Calculated properties

InGa2Al2As5 in I-4m2, -3% uniaxial strain along [110] | GFN1-xTB (tight binding) | volume 23.2 A^3/atom